| Compound | Space group | Theory | Remark | Result |
|---|---|---|---|---|
| monoclinic CaGa2O4 | P21/m, monoclinic | PBEsol | doubtful | hole conductivity effective mass (directional harmonic mean) 1.473 mₑ |
| monoclinic In2N4ScY | P2/m, monoclinic | PBEsol | doubtful | hole conductivity effective mass (directional harmonic mean) 0.414 mₑ |
| monoclinic AlAsGa4In2Sb6 | Cm, monoclinic | r2SCAN | - | hole conductivity effective mass (directional harmonic mean) 0.210 mₑ; highest Γ-point phonon frequency of the simulation cell 315.2 cm-1; formation energy referenced to the Imm2 phases of Ga6AlAsSb6 and In6AlAsSb6 6.811 meV atom⁻¹ |
| orthorhombic O8Sn3V | Immm, orthorhombic | HSEsol | doubtful | hole conductivity effective mass (directional harmonic mean) 2.432 mₑ |